TaNbP2 (space group Pmm2) (-2% uniaxial strain along [010]) was studied in PBEsol, where its strain energy equals 5.340 meV/atom and its uniaxial tensile stress (negative in compression) equals -5.335 GPa. Ag2K3Rb3O2 (space group P4mm, No. 99) was studied in PBE+D4, where its energy relative to the ordered P-4m2 structure equals -0.800 meV/atom.